r²SCAN+rVV10 predicts that an inhibitor layer of dichlorodimethylsilane (bound by SiMe2Cl2 + H* → SiC2H6Cl* + HCl) on a-SiO₂ with an OH site density of 4.1 sites/nm² (lateral cell area 1.45 nm², 0.7 molecules per square nanometre) (remark: one patch of a glass that a learned potential made; the slab has a lower form; this layer may not form) has an absolute energy of the slab's highest occupied level (vs. vacuum) of -7.83 eV and a slab CBM position on the absolute (vacuum) energy scale of -1.67 eV.
r²SCAN+rVV10 gives the etch step (*Si)SiH3 + H(g) → *Si• + SiH4(g) (H• breaking the last Si-Si back bond) on Si(111):H (1 H per top Si) (simulation box with 1.15 nm² in-plane area) (remark: its k-points omit Γ, so the gap may be too wide) a pre-reaction highest occupied energy level of the slab with respect to vacuum of -5.05 eV, an E_LUMO (slab, before reaction, vs. vacuum) of -3.62 eV, a position of the slab's highest occupied electronic level after the step and loss of any gaseous product (vacuum level set to zero) of -5.06 eV and a lowest unoccupied orbital energy ε_LUMO of the slab relative to E_vac (post-step, any volatile product removed) of -3.96 eV.